DFT results

| Formula | Symmetry | Case | Theory | Remark | Result |
|---|---|---|---|---|---|
| monoclinic hafnium(IV) oxide | - | vacant O site, charge -2, spin 1, on the O site with 4 Hf at a mean 2.20 Å, about C1 symmetry, nucleus: O with 3 Hf at 2.02 to 2.12 Å, 3.81 Å from the atom with the most spin | HSE | the ground state is unsure | isotropic ¹⁷O hyperfine coupling a -4.10 MHz; axial ¹⁷O hyperfine coupling b (A∥ = a + 2b) -1.18 MHz; quadrupole coupling eQVzz/h of ¹⁷O 0.97 MHz; field-gradient asymmetry η 0.80; net spin on the atom (in its Voronoi cell) 0.046 electrons; net s spin on the atom (in its PAW sphere) 0.001 electrons |
| α-quartz SiO2 | P3221 | Ge on Si's site next to interstitial O, charge +2, spin 1, about C1 symmetry, nucleus: O with 2 Si at 1.57 to 1.65 Å, 3.32 Å from the atom with the most spin | DD-PBE0 on HSE06 geometries | - | isotropic ¹⁷O hyperfine coupling a -3.72 MHz; axial ¹⁷O hyperfine coupling b (A∥ = a + 2b) -1.30 MHz; quadrupole coupling eQVzz/h of ¹⁷O -5.14 MHz; net spin on the atom (in its Voronoi cell) 0.011 electrons |
| indium gallium zinc oxide | P2/m | Hf–O defect pair (Hf_{In}–O_{i}), Ga and Zn ordered in rows, charge 0, spin 1/2, on the In site with 6 O at a mean 2.19 Å, about Cs symmetry, nucleus: O with 1 Zn at 1.98 Å and 3 In at 2.09 to 2.21 Å, 2.51 Å from the atom with the most spin, mean of 2 alike | r²SCAN on HSE06 geometries | this charge is never the stable one; in a test radical the isotropic part was over 25% off the all-electron value | isotropic ¹⁷O hyperfine coupling a -16.3 MHz; axial ¹⁷O hyperfine coupling b (A∥ = a + 2b) -5.85 MHz |
| α-Al2O3 | R-3c | Fe on Al's site, charge +1, spin 1, about C1 symmetry, nucleus: O with 1 Fe at 1.87 Å and 3 Al at 1.88 to 2.03 Å, 1.87 Å from the atom with the most spin, the higher in isotropic coupling's size of 2 such | PBEsol on HSE06 geometries | - | isotropic ¹⁷O hyperfine coupling a -1.82 MHz; axial ¹⁷O hyperfine coupling b (A∥ = a + 2b) -6.38 MHz; quadrupole coupling eQVzz/h of ¹⁷O -4.24 MHz; net spin on the atom (in its Voronoi cell) 0.045 electrons |